DFT results

[PBE] In1 N6 Sc5 (Cmmm): volume = 11.8 Å³ per atom
[PBE] D023 TiAl3: volume = 15.8 Å³ per atom
[rev-vdW-DF2] SnPtSe4 (P2/m): volume = 23.3 Å³ per atom
[PBE] RuRhO4 (P21/c): volume = 10.6 Å³ per atom